First-principles data

crystal & space group & functional & remark & result \\
\hline
Au$_5$Ta & C2/m & PET-MAD-S 1.6 (machine-learned potential) & - & G$_{VRH}$ 22.95 GPa; E$_{VRH}$ 64.95 GPa; VRH Poisson's ratio 0.415; polycrystalline longitudinal sound velocity 2.942 km s⁻¹; transverse sound velocity v$_t$ of the polycrystalline aggregate 1.123 km s⁻¹; Debye temperature Θ$_D$ from the average sound velocity 145.4 K \\
Fe$_4$Rh$_5$Zn & P4/mmm & PET-OMat-S (machine-learned potential) & - & G$_{VRH}$ 69.91 GPa; E$_{VRH}$ 185.9 GPa; elastic modulus C$_{11}$ 230.7 GPa; elastic modulus C$_{12}$ 160.4 GPa; elastic modulus C$_{13}$ 155.7 GPa; elastic modulus C$_{33}$ 234.2 GPa \\
FeMnTi$_2$ & P4/mmm & SevenNet-0 (machine-learned potential) & - & G$_{VRH}$ 52.93 GPa; E$_{VRH}$ 143.1 GPa; elastic modulus C$_{11}$ 291.3 GPa; elastic modulus C$_{12}$ 94.15 GPa; elastic modulus C$_{13}$ 96.27 GPa; elastic modulus C$_{33}$ 295.3 GPa \\
MnFeCo2 & P4/mmm & MEAM (force field) & - & G$_{VRH}$ 60.84 GPa; E$_{VRH}$ 165.6 GPa; elastic modulus C$_{11}$ 332.6 GPa; elastic modulus C$_{12}$ 73.89 GPa; elastic modulus C$_{13}$ 187.8 GPa; elastic modulus C$_{33}$ 219.1 GPa \\
Cd$_8$S$_5$SeTe$_2$ & Pmm2 & SevenNet-0 (machine-learned potential) & - & G$_{VRH}$ 12.85 GPa; E$_{VRH}$ 35.15 GPa; VRH Poisson's ratio 0.368; polycrystalline longitudinal sound velocity 3.510 km s⁻¹; transverse sound velocity v$_t$ of the polycrystalline aggregate 1.604 km s⁻¹; Debye temperature Θ$_D$ from the average sound velocity 175.2 K \\
Zn2HfSiO6 & R3 & MACE-MPA-0 (machine-learned potential) & - & G$_{VRH}$ 99.50 GPa; E$_{VRH}$ 257.0 GPa; highest Γ-point phonon frequency of the simulation cell 758.6 cm^-1; VRH Poisson's ratio 0.291; polycrystalline longitudinal sound velocity 6.940 km s⁻¹; transverse sound velocity v$_t$ of the polycrystalline aggregate 3.766 km s⁻¹ \\
HNSr & Cmcm & SevenNet-0 (machine-learned potential) & doubtful: the cell is unstable against strain in DFT & G$_{VRH}$ 17.20 GPa; E$_{VRH}$ 45.16 GPa; VRH Poisson's ratio 0.313; polycrystalline longitudinal sound velocity 4.147 km s⁻¹; transverse sound velocity v$_t$ of the polycrystalline aggregate 2.165 km s⁻¹; Debye temperature Θ$_D$ from the average sound velocity 289.4 K \\
Ga$_2$In$_2$SSe$_3$ & P3m1 & rVV10 & - & G$_{VRH}$ 15.22 GPa; E$_{VRH}$ 39.03 GPa; elastic modulus C$_{11}$ 72.60 GPa; elastic modulus C$_{12}$ 22.29 GPa; elastic modulus C$_{13}$ 13.08 GPa \\
Al$_6$Co$_8$GaIn & Fmmm & PET-OMat-S (machine-learned potential) & - & G$_{VRH}$ 80.70 GPa; E$_{VRH}$ 208.7 GPa; highest Γ-point phonon frequency of the simulation cell 369.4 cm^-1; formation energy referenced to the Pmmm phases of Co$_4$GaAl$_3$ and Co$_4$InAl$_3$ 8.073 meV/atom; VRH Poisson's ratio 0.293; polycrystalline longitudinal sound velocity 6.275 km s⁻¹ \\
Cs2AuCuTeSe & P1 & PET-OMAD-S (machine-learned potential) & - & G$_{VRH}$ 6.58 GPa; E$_{VRH}$ 17.10 GPa; VRH Poisson's ratio 0.300; polycrystalline longitudinal sound velocity 2.110 km s⁻¹; transverse sound velocity v$_t$ of the polycrystalline aggregate 1.128 km s⁻¹; Debye temperature Θ$_D$ from the average sound velocity 110.4 K \\
Ti12Sn3Pb & Imm2 & PET-MAD-S 1.6 (machine-learned potential) & - & G$_{VRH}$ 28.47 GPa; E$_{VRH}$ 78.18 GPa; highest Γ-point phonon frequency of the simulation cell 270.6 cm^-1; formation energy referenced to the Cmcm phases of Ti$_3$Sn and Ti$_3$Pb 4.692 meV/atom; VRH Poisson's ratio 0.373; polycrystalline longitudinal sound velocity 4.652 km s⁻¹ \\
Cu$_4$NbRu & F$\bar{4}$3m & PET-OMAD-S (machine-learned potential) & - & G$_{VRH}$ 65.90 GPa; E$_{VRH}$ 178.1 GPa; elastic modulus C$_{11}$ 315.4 GPa; elastic modulus C$_{12}$ 141.3 GPa; elastic modulus C$_{44}$ 54.64 GPa; VRH Poisson's ratio 0.351 \\
AlCaGaZn$_2$ & Imm2 & MACE-MPA-0 (machine-learned potential) & - & G$_{VRH}$ 30.93 GPa; E$_{VRH}$ 77.85 GPa; VRH Poisson's ratio 0.259; polycrystalline longitudinal sound velocity 4.552 km s⁻¹; transverse sound velocity v$_t$ of the polycrystalline aggregate 2.597 km s⁻¹; Debye temperature Θ$_D$ from the average sound velocity 319.9 K \\
AgAu$_3$Pd$_{20}$ & I4/mmm & EAM (force field) & - & G$_{VRH}$ 44.52 GPa; E$_{VRH}$ 123.6 GPa; highest Γ-point phonon frequency of the simulation cell 209.0 cm^-1; formation energy referenced to the P4/mmm phases of Pd$_5$Au and Pd$_5$Ag -0.626 meV/atom; VRH Poisson's ratio 0.389; polycrystalline longitudinal sound velocity 4.340 km s⁻¹ \\
Pb3S2Te & C2/c & MACE-MPA-0 (machine-learned potential) & - & G$_{VRH}$ 20.12 GPa; E$_{VRH}$ 51.57 GPa; VRH Poisson's ratio 0.281; polycrystalline longitudinal sound velocity 2.972 km s⁻¹; transverse sound velocity v$_t$ of the polycrystalline aggregate 1.639 km s⁻¹; Debye temperature Θ$_D$ from the average sound velocity 174.9 K \\
HgMg$_2$S$_4$Zn & I$\bar{4}$2m & SOGGA & - & G$_{VRH}$ 19.82 GPa; E$_{VRH}$ 53.93 GPa; elastic modulus C$_{11}$ 81.03 GPa; elastic modulus C$_{12}$ 58.68 GPa; elastic modulus C$_{13}$ 56.25 GPa; elastic modulus C$_{33}$ 76.64 GPa \\